Task: estimate the PBEsol result for Cd on Co's site in fluorite-type CoSi2 (space group Fm-3m) (remark: not checked against measurements).
Answer: isotropic principal value of the elastic dipole (positive if it expands the crystal) 18.9 eV

Q: What does DD-r2SCAN give for the point defect S_N in boron nitride (space group F4̄3m, #216) (lowest-energy structure taken separately for each charge) (remark: not checked against measurements)?
A: The isotropic principal value of the elastic dipole (positive if it expands the crystal) (charge +1, Fermi level at the valence band top) is 23.7 eV.

Q: What does RPBE give for the point defect Ti_Ni in fluorite-type nickel disilicide (remark: not checked against measurements)?
A: The isotropic principal value of the elastic dipole (positive if it expands the crystal) is 10.2 eV.

Q: What does RPBE give for Zn on Ni's site in B2 NiAl (space group Pm-3m) (remark: not checked against measurements)?
A: The isotropic principal value of the elastic dipole (positive if it expands the crystal) is 4.9 eV.

Task: estimate the r2SCAN result for the point defect Arᵢ in germanium (at the global minimum of its migration energy profile) (remark: this method missed its lab check).
Answer: isotropic principal value of the elastic dipole (positive if it expands the crystal) (charge 0) 13.6 eV

Task: estimate the r2SCAN result for the point defect Cd_Ir in iridium (remark: the same calculation in PBEsol missed its lab check).
Answer: isotropic principal value of the elastic dipole (positive if it expands the crystal) 9.3 eV

Task: estimate the PBEsol result for the point defect Mn_Ti in rock-salt titanium(IV) carbide (space group Fm3̄m, #225) (remark: not checked against measurements).
Answer: isotropic principal value of the elastic dipole (positive if it expands the crystal) -5.5 eV

Task: estimate the RPBE result for Sb on Mo's site in Mo (space group Im-3m) (remark: the same calculation in PBEsol missed its lab check).
Answer: isotropic principal value of the elastic dipole (positive if it expands the crystal) 6.3 eV

Q: What does r2SCAN give for Nb on Rh's site in Rh (space group Fm-3m) (remark: the same calculation in PBEsol missed its lab check)?
A: The isotropic principal value of the elastic dipole (positive if it expands the crystal) is 6.2 eV.

Q: What does PBEsol give for interstitial vanadium in zinc-blende Si₀.₅Ge₀.₅ (alloy with ordered site occupancies, in the most stable geometry found along its diffusion pathway) (remark: a doubtful electronic state; not checked against measurements)?
A: The isotropic principal value of the elastic dipole (positive if it expands the crystal) (charge +2, Fermi level at the valence band top) is 4.1 eV.

Q: What does PBEsol give for interstitial He in diamond cubic Si (space group Fd-3m) (in the lowest form on its migration path) (remark: the same calculation in r2SCAN missed its lab check)?
A: The isotropic principal value of the elastic dipole (positive if it expands the crystal) (charge 0) is 2.3 eV.

Q: What does HSE06 give for the point defect Cd_C in carbon (space group Fd3̄m, #227) (lowest-energy structure taken separately for each charge)?
A: The isotropic principal value of the elastic dipole (positive if it expands the crystal) (charge +1, Fermi level at the valence band top) is 43.0 eV.

Q: What does HSE06 give for Ni on Si's site in 3C-SiC (space group F-43m) (in its lowest form at each charge) (remark: not checked against measurements)?
A: The isotropic principal value of the elastic dipole (positive if it expands the crystal) (charge -1, Fermi level at the valence band top) is 4.4 eV.

Q: What does HSE06 give for Cl on As's site in zinc-blende GaAs (space group F-43m) (in its lowest form at each charge)?
A: The isotropic principal value of the elastic dipole (positive if it expands the crystal) (charge +2, Fermi level at the valence band top) is 5.8 eV.

Q: What does r2SCAN give for Ge on Ru's site in B2 RuAl (space group Pm-3m) (remark: not checked against measurements)?
A: The isotropic principal value of the elastic dipole (positive if it expands the crystal) is 4.5 eV.

Task: estimate the RPBE result for B on N's site in rock-salt ZrN (space group Fm-3m) (remark: not checked against measurements).
Answer: isotropic principal value of the elastic dipole (positive if it expands the crystal) 7.2 eV